Calculated properties

LC-ωPBE predicts that MgZn4S4Se (space group No. 160) ((0001) in-plane biaxial strain of +2%) has a theoretical smallest direct gap of 7.551 eV.
r2SCAN gives inverse Heusler Fe2NiGa a softest optical mode frequency at q = 0 (negative if unstable) of 216.4 cm⁻¹.